DFT results

When CsLi2As in R-3m is calculated with PBEsol, the formation energy from the elements is -0.59 eV per atom.